Computed values

Crystal  Symmetry  Case  Theory  Remark  E_f [eV]
CoPd5As  P4/mmm  neutral As interstitial (As_i), 28-atom host supercell, chemical potentials taken from the elemental phases  DFT (PBEsol)  -  0.06
InAl2PSb2  P3m1  neutral P vacancy (VP), 54-atom host supercell, chemical potentials taken from the elemental phases  r2SCAN+SOC  doubtful: it includes the strain energy of another functional's geometry  2.10
CsYbCoS3  Cmcm  neutral Yb interstitial, 36-atom cell, from the pure elements  DFT (PBEsol)  doubtful  -2.63
Zn4Se3Te  Amm2  neutral Zn vacancy (next to 3 Se and 1 Te), 32-atom cell, from the pure elements  vdW-DF  doubtful: it includes the strain energy of another functional's geometry  2.02